DFT results

Sc$_{4}$GaGeC$_{2}$ (P-6m2, hexagonal), (11-20) facet, 8.2 Å thick film | r2SCAN+SOC (remark: doubtful) | density of states N(E) averaged over approximately E$_{F}$ ± 0.2 eV: 0.310 states/eV per atom